Cu$_{3}$S$_{4}$Zr in I$\bar{4}$2m by DFT-r2SCAN → density 4.388 g/cm³, mean distance to the nearest neighbour 2.310 Å, lattice constant a 5.371 Å, lattice constant c 10.76 Å, mean distance from the Zr site to its 4 nearest neighbours 2.436 Å
HfSnSe4 in P2/m by r2SCAN+D3(BJ) → density 6.532 g/cm³, mean distance to the nearest neighbour 2.678 Å, lattice constant a 6.205 Å, lattice constant b 3.778 Å, lattice constant c 6.650 Å, β of the conventional cell 91.51 °
BaCaFe in P2$_{1}$/m by DFT-r2SCAN → density 3.399 g/cm³, mean distance to the nearest neighbour 2.930 Å, lattice constant a 6.347 Å, lattice constant b 4.215 Å, lattice constant c 8.691 Å, β of the conventional cell 101.5 °
AtBa$_{4}$Cl$_{3}$H$_{4}$ in I4mm by DFT-r2SCAN → density 4.679 g/cm³, mean distance to the nearest neighbour 2.887 Å, lattice constant a 6.365 Å, lattice constant c 15.23 Å, mean distance from At to its 14 nearest neighbours 3.724 Å, mean distance from Cl to its 14 nearest neighbours 3.615 Å
AuBa$_{8}$Cu$_{3}$ in C2/m by DFT-r2SCAN → density 5.032 g/cm³, mean distance to the nearest neighbour 3.387 Å, lattice constant a 11.37 Å, lattice constant b 11.38 Å, lattice constant c 8.094 Å, β of the conventional cell 110.5 °
Nb$_{2}$O$_{7}$Pb$_{2}$ in Cmc2$_{1}$ by DFT-HSE06 → density 7.492 g/cm³, mean distance to the nearest neighbour 1.995 Å, lattice constant a 3.932 Å, lattice constant c 5.926 Å, mean distance from the Pb site to its first shell of neighbours 2.772 Å
BaSrPdGa in R3m, at 6 GPa by DFT-r2SCAN → density 6.704 g/cm³, mean distance to the nearest neighbour 2.921 Å, shortest distance from Ga to its first shell of neighbours 2.686 Å, longest distance from Ga to its first shell of neighbours 2.686 Å, change in volume -32.33 %
Sc$_{2}$Se$_{3}$ in P2$_{1}$/m by DFT-PBEsol → density 4.574 g/cm³, mean distance to the nearest neighbour 2.627 Å, lattice constant b 3.809 Å, lattice constant c 9.610 Å, β of the conventional cell 102.1 °, mean distance from the Sc site to its 6 nearest neighbours 2.701 Å [lab value: Sc2Se3 (Sc2S3 type, orthorhombic, Fddd): density = 4.55 g/cm³ (298 K)]
MgSn4Se5 in C2/m by DFT-HSE06 → density 5.657 g/cm³, mean distance to the nearest neighbour 2.848 Å, lattice constant a 13.96 Å, lattice constant b 4.189 Å, lattice constant c 10.32 Å, β of the conventional cell 119.6 °
Al$_{4}$Cu$_{5}$Hf in P4/mmm by DFT-r2SCAN → density 7.367 g/cm³, mean distance to the nearest neighbour 2.560 Å, lattice constant a 2.996 Å, lattice constant c 15.17 Å, mean distance from the Cu site to its first shell of neighbours 2.733 Å
AsNiSe in Pmn2$_{1}$ by DFT-r2SCAN → density 6.874 g/cm³, mean distance to the nearest neighbour 2.384 Å, lattice constant a 3.655 Å, lattice constant b 4.839 Å, lattice constant c 5.808 Å, mean distance from the As site to its 4 nearest neighbours 2.412 Å [lab value: AsNiSe (jolliffeite, Pa-3): density = 7.1 g/cm³ (calculated from X-ray cell)]
ordered W$_{1.5}$Mo$_{1.5}$Ru in P$\bar{4}$m2 by DFT-r2SCAN → density 14.11 g/cm³, mean distance to the nearest neighbour 2.780 Å, lattice constant a 3.932 Å, lattice constant c 7.927 Å, mean distance from the Ru site to its 12 nearest neighbours 2.788 Å